According to DFT (r2SCAN), the Σ5 (001) twist grain boundary in diamond-cubic Ge has a nearest-neighbor Ge-Ge distance of 2.43 angstrom.